Ag in Fm-3m, substrate-free layer, 1.19 nm thick, parallel to the (111) plane, 5-atomic-layer slab, ordered F adsorption on the top side at a coverage of 6.9 × 10¹⁴ atoms/cm², conduction along [1-21] at 300 K
functional: RPBE on rescaled r2SCAN geometries
remark: not checked against measurements
ballistic-limit G/W (chemical potential shift Δμ = -0.2 eV): 10.8 G₀/nm
ballistic-limit G/W (chemical potential shift Δμ = -0.1 eV): 10.9 G₀/nm
ballistic-limit G/W (chemical potential shift Δμ = +0.1 eV): 11.3 G₀/nm
ballistic-limit G/W (chemical potential shift Δμ = +0.2 eV): 10.6 G₀/nm

amorphous multicomponent oxide with In, Ga and Zn cations in a mole ratio of 2:1:1, O atom (bonded to 3 In and 1 Zn; 2.71 Å from the defect) at an O vacancy with one H 2.3 Å away (charge -1; as H on metal; the missing O was bonded to 1 In, 1 Ga and 1 Zn; the metals nearest to the vacant site are Ga at 1.6 Å, In at 1.8 Å, Zn at 2.6 Å, Zn at 2.9 Å and Ga at 3.4 Å)
functional: r2SCAN
remark: such values missed their lab check; a learned potential made the glass; metals trap two of the electrons, and in HSE06 such forms are almost never as stable as charge +1
C_Q(¹⁷O): 1.15 MHz
asymmetry η_Q of the quadrupole coupling tensor: 0.42

amorphous oxide of Ga and Zn in the atomic ratio 1:2, O atom (bonded to 1 Ga and 2 Zn at 1.81 to 1.97 Å), quenched sample no. 4, free of defects
functional: r2SCAN
remark: such values missed their lab check; a learned potential made the glass
C_Q(¹⁷O): 5.13 MHz
asymmetry η_Q of the quadrupole coupling tensor: 0.27

gaseous 1,3-C4F6, name: hexafluoro-1,3-butadiene
functional: binary-encounter-Bethe (BEB) theory on G0W0 levels//ωB97X-D3(BJ)
remark: not checked against measurements
ionization rate constant K_iz for Maxwellian electrons at T_e = 2 eV: 1.1e-16 m³/s
ionization rate constant K_iz for Maxwellian electrons at T_e = 3 eV: 1.1e-15 m³/s
ionization rate constant K_iz for Maxwellian electrons at T_e = 5 eV: 8.5e-15 m³/s
ionization rate constant K_iz for Maxwellian electrons at T_e = 10 eV: 5.8e-14 m³/s

polar Pca2₁ HfO2 containing Er on 6.25% of cation sites together with compensating O-site vacancies on 1.56% of O sites, film orientation (001), biaxial strain 0%, one Hf30Er2O63 SQS, switching path: uniform, polar ↔ spacer layer swap
functional: HSE06 on r2SCAN+rVV10 geometries
remark: 4f levels left out
computed band gap E_g (at the transition state): 5.5 eV

MeCpH adsorbed on Si-terminated HfSi(210) (axes b < c < a), MeCpH: 1-methylcyclopentadiene
functional: rev-vdW-DF2
remark: this method missed its lab check
surface binding energy of the adsorbate, E_b (negative if bound): -1.25 eV
ΔE_form (ref. CH4(g) and H2(g)): 5.22 eV

amorphous indium zinc oxide (1:1 In:Zn) with one O replaced by Cl, O site originally coordinated by three In atoms at 2.08, 2.12 and 2.15 Å
functional: DD-PBE0
remark: a learned potential made the glass; not checked against measurements; one site in one model; one of its charges may have a lower form; may include the glass's own relaxation; includes a lasting rearrangement of the glass
(+/-) CTL below the CBM: -0.41 eV

h-BN, substitutional Si on the B site complexed with substitutional O on the N site, q = -1, S = 1/2, approximately C1 symmetry, experimental lattice
functional: PBEsol on HSE06 geometries
remark: this charge is never the stable one
sum of B atomic spin populations: 0.33 electrons
sum of N atomic spin populations: 0.15 electrons
sum of O atomic spin populations: 0.07 electrons
sum of Si atomic spin populations: 0.44 electrons